Simulation summary

Within DFT-PBEsol, Mg4ZnSeTe4 in Cm (+1.5% biaxial strain in the (001) plane) is found to have a calculated band gap of 1.90 eV. Au3In4Sn in P4mm (on the lattice of Cu3In4Sn) was studied in DFT (r2SCAN), where its calculated band gap equals 0.00 eV. Ba3SrPb2O8 in Amm2 was studied in DFT (LDA), where its calculated band gap equals 1.39 eV. Within hybrid DFT (HSE06), Hg3S2Te in P63mc (on the lattice of Cd3S2Te) is found to have a calculated band gap of 0.00 eV. Within HSE06+D3(BJ), NbS2 in P63/mmc (-2% uniaxial strain along [11-20]) is found to have a calculated band gap of 0.00 eV. Experimentally, unstrained NbS2 (2H, P63/mmc) has a band gap of 0 eV (a metal, no gap). C12H12Se4 in C2/m, monoclinic (at a pressure of 4.5 GPa) was studied in HSEsol, where its calculated band gap equals 1.93 eV. Ba3SiSe in Imma, orthorhombic was studied in WC (remark: doubtful: the gap is so narrow that the bands may be crossed or inverted), where its calculated band gap equals 0.12 eV. Within LAK, Ba2TlNbO6 in I4/m, tetragonal is found to have a calculated band gap of 2.74 eV. B4P3As in I-42m, tetragonal (ε = -3% along [001], all other strain components zero) was studied in DD-RSH-CAM, where its calculated band gap equals 1.40 eV. Lu2S3 in Fddd was studied in DFT (LDA), where its calculated band gap equals 1.19 eV. Experiment gives Lu2S3 (corundum, R-3c) a band gap of 3.18 eV. A-site-ordered perovskite SrCu3Sn4O12 was studied in revTPSS, where its calculated band gap equals 1.04 eV. ordered Bi2Te2Se0.5S0.5 in P2/m, monoclinic (-0.75% uniaxial deformation along [010]) was studied in evGW@r2SCAN, where its calculated band gap equals 0.73 eV. AgAl2Te4 in P-42m, tetragonal was studied in hybrid DFT (HSE06), where its calculated band gap equals 0.00 eV. Mn2Ti2CSi2 in I4/mmm, tetragonal was studied in PBEsol+SOC, where its calculated band gap equals 0.00 eV. Li2S in P63/mmc, hexagonal was studied in DFT-PBEsol, where its calculated band gap equals 2.93 eV. Cr3Zn3O8 in R-3m was studied in hybrid DFT (HSE06), where its calculated band gap equals 0.00 eV. ThZrTiO6 in Cm, monoclinic (+1.6% uniaxial deformation along [100]) was studied in hybrid DFT (HSE06), where its calculated band gap equals 4.99 eV. SrPdMnGe2 in I-4m2 was studied in vdW-DF, where its calculated band gap equals 0.00 eV. Within hybrid DFT (HSE06), SnPt3S8 in C2/m, monoclinic (biaxially strained by +2.4% in the (100) plane, cell otherwise fixed) is found to have a calculated band gap of 1.43 eV. TiHf2S6 in P-31m, trigonal was studied in hybrid DFT (HSE06), where its calculated band gap equals 1.38 eV. Within HSE06+D3(BJ), VPtSe3Te in Cm, monoclinic (+1% (100) biaxial strain) is found to have a calculated band gap of 0.00 eV. Within hybrid DFT (HSE06), Na2HgMnCl6 in R3, rhombohedral (ferromagnetic (10-11) planes stacked antiferromagnetically) is found to have a calculated band gap of 3.03 eV. Within hybrid DFT (HSE06), ScTaFeGe2 in C2/m is found to have a calculated band gap of 0.00 eV. Within DFT (r2SCAN), ordered Sn0.375Ge0.25Si0.375 in P3m1, trigonal (at a pressure of 3 GPa) is found to have a calculated band gap of 0.00 eV.